First-principles data

At the r²SCAN's bands fitted to HSE06's (with spin-orbit coupling) level, LaBiO4 (C2/c) shows a band gap of the bands used, in HSE06 with spin-orbit coupling of 2.71 eV.

According to DFT (r2SCAN), La3ZnO (Imma) has a resistivity at 300 K of a square wire 8 nm wide in r2SCAN, with any correction for spin-orbit coupling of 108.6 μΩ cm, a Drude lifetime of the electrons at 300 K of 6.01 fs, a phonon-limited resistivity at 77 K by Ziman's formula in r2SCAN, with any correction for spin-orbit coupling of 19.63 μΩ cm, a plasma energy in r2SCAN of 2.97 eV, a rise of the phonon-limited resistivity with temperature at 300 K in r2SCAN, with any correction for spin-orbit coupling of 0.348 % per K and a ratio of the highest to the lowest resistivity by direction in r2SCAN, with any correction for spin-orbit coupling of 1.13.

At the DFT (r2SCAN) level, the (11-20) Zr2Ir3In2 surface (R3m) shows a surface energy of 1.69 J/m².

According to ensemble Monte Carlo (on r²SCAN's valleys corrected by HSE06), Cu2AlBS4 (I-4) has a fall of the electrons' velocity between the field of its maximum and twice that field of 23 %, a maximum drift velocity of electrons of 1.32 10⁷ cm/s, a field at which electrons reach 90% of their maximum velocity of 56 kV/cm, an electron mobility along the field by Monte Carlo of 430 cm²/(V s), a field at the electrons' peak velocity of 84 kV/cm and a mean energy of electrons at 100 kV/cm of 0.195 eV.

At the DD-r²SCANH with spin-orbit coupling level, WF6 (Pnma) shows a theoretical band gap of 9.94 eV.

According to r²SCAN+rVV10, with independent particles, Cu13Si2 (P-1) has a film's extinction coefficient k at 193 nm of 1.86 and a film's refractive index n at 193 nm of 1.48.

At the r²SCAN+U level, Ag2NiGeO4 (P2/m) shows a density of 7.19 g/cm³ and an energy above competing phases of -37 meV/atom.

According to r²SCAN+rVV10, ordered GaSb0.75As0.25 (P-43m) has a density of 5.55 g/cm³, an energy above competing phases of 24 meV/atom and a cohesive energy of 3.19 eV/atom.

According to DFT (r2SCAN), the (210) surface of Sr3Hg2 (P4/mbm) has a work function of 2.60 eV.

At the r²SCAN's bands fitted to HSE06's (with spin-orbit coupling) level, Zn3Sn2O7 (Cmc21) shows a band gap of the bands used, in HSE06 with spin-orbit coupling of 2.99 eV.

According to anisotropic Eliashberg theory in r²SCAN, CaTi3N4 (R-3m) has a superconducting temperature by anisotropic Eliashberg theory in r2SCAN of 4.5 K.

At the at 0 K, r²SCAN+rVV10 level, CuCd2GaTe4 (I-42m) shows a largest clamped Pockels coefficient r of 6.71 pm/V, a largest clamped n³r of 195.0 pm/V and a clamped n³r over the permittivity along the field in the best direction of 16.17 pm/V.

At the r²SCAN+U level, V3MoO6 (R3) shows a lowest optical vibration at Γ of 209 cm⁻¹.

At the DFT (r2SCAN) level, the (11-20) Ca2Au6Si3 surface (R-3c) shows a work function of 3.22 eV.

At the at 0 K, r²SCAN level, LiScSeS (P3m1) shows a largest clamped Pockels coefficient r of 2.48 pm/V, a clamped n³r over the permittivity along the field in the best direction of 2.55 pm/V and a largest clamped n³r of 33.0 pm/V.

According to DFT (PBEsol), the (201) TaGe surface (P2_13) has a work function of 4.38 eV.